Computed values

We ran r2SCAN+rVV10 on the reaction SiH3(g) + H* → SiH4(g) (abstraction by a radical) at a surface Si atom on 2 × 1 H-covered (001) surface of cubic 3C-SiC (1.52 nm² cell) and found that its Si-H distance at the transition state (a bond that the reaction forms) is 1.86 Å, its Si-H distance at the transition state (a bond that the reaction breaks) is 1.66 Å and its lower bound on the transition state's imaginary frequency is 554 cm-1.